Simulation summary

## reaction Ti(N(CH3)2)3* → Ti(N(CH3)2)2* + N(CH3)2* on Si-terminated C54-TiSi2(111)
RPBE//rev-vdW-DF2 results
remark: no saddle, as the path falls straight to the products
Ea along the proposed path (from the adsorbed reactant): 0.33 eV

## detachment of the C(CHCH3)CHCHCHCHCH ring from Ru(cyclo[C(CHCH3)CHCHCHCHCH])(CH2CHCHCH2)* on Ru(10-11), with the ring and Ru(CH2CHCHCH2) both remaining adsorbed
RPBE//rev-vdW-DF2 results
remark: a bond is so stretched that an adsorbate may be little more than its pieces; no saddle, and the path may rise further
Ea along the proposed path (from the adsorbed reactant): 0.19 eV